wurtzite GaN, Li_Ga-Si_Ga associate, charge 0, Cs symmetry, local vibrational mode: the 6th highest of 11, in a phonon gap by DFT (r2SCAN) (remark: its lab check passed, but had no case like this) -> Δω_harm (²⁸Si→³⁰Si at defect Si) -2.2 cm⁻¹, harmonic isotope shift for ⁷Li → ⁶Li substitution at the defect Li site 9.3 cm⁻¹